Calculated properties

MACE-MPA-0 (machine-learned potential) gives neutral Rh on the Ga site (5-fold site) in AlGa3Rh4La2 in #115 (30-atom cell, chemical potentials of the pure elements) a formation energy E_f of 1.66 eV.